SbTeS5 [P1]; derived from HSE06, and from the study of self-trapping (r2SCAN+rVV10, with the carrier's self-interaction removed), with any spin-orbit correction; calculated band gap (including any spin-orbit correction) minus the self-trapped hole level depth 1.57 eV
K3Nb2S11 [C2/c]; r2SCAN+rVV10; rigidity modulus 9 GPa; Young modulus 23 GPa
ScTi4N5 [Immm]; r2SCAN, for its lowest face; E_surf 1.45 J m-2; work function Φ 2.61 eV
FeV2Se5 [Cmcm]; r2SCAN+rVV10; exfoliation energy 19.59 meV/Å^2